Computed values

formula  system  method  remark  overall barrier (largest rise from any state to a later one, desorption included) [eV]
hydroxylated monoclinic HfO2(-111), with 2.3 terminal OH and 2.3 bridging OH per nm²  reaction O-H* + Sb(OEt)3 → O-Sb(OEt)2* + EtOH (first ligand exchange), 1.31 nm² cell  RPBE//r²SCAN+rVV10  r2SCAN+rVV10 missed its lab check on barriers; other bonds change too; the path ends above the lowest product, and the step's own rise may be far lower; the saddle may be that of another motion  0.43